Computed values

Task: estimate the r2SCAN+U+rVV10 result for VSbO4Se (P21212).
Answer: crystallographic density Dx 5.14 g cm⁻³ and ΔE vs. competing phases 370 meV per atom

Q: What does r²SCAN give for InSbO4 (I41md) (no spin)?
A: The crystallographic density Dx is 6.78 g cm⁻³ and the atomisation energy per atom is 4.40 eV/atom.
In the lab, InSbO4 (tetragonal, P42/mnm) shows a density of 6.89 g/cm³ (calculated from lattice parameters).